transition-state theory with Eckart tunneling on ωB97M-V//ωB97X-D3(BJ) gives the gas-phase oxidative-addition pathway from RuCl₄ + HI to RuHCl₄I (remark: this method missed its lab check on rates; a ground state's spin is unsure; spin-contaminated; needs a change of spin, so may be far slower; a far lower saddle may exist; may be far slower at low pressure; a path in another spin may be far faster) a log₁₀ k_∞ at 100 °C (triplet PES, k_∞ in cm³ molec⁻¹ s⁻¹) of -32.7, a log₁₀ k_∞ at 200 °C (triplet PES, k_∞ in cm³ molec⁻¹ s⁻¹) of -28.3, a log₁₀ k_∞ at 300 °C (triplet PES, k_∞ in cm³ molec⁻¹ s⁻¹) of -25.5 and a log₁₀ k_∞ at 400 °C (triplet PES, k_∞ in cm³ molec⁻¹ s⁻¹) of -23.4.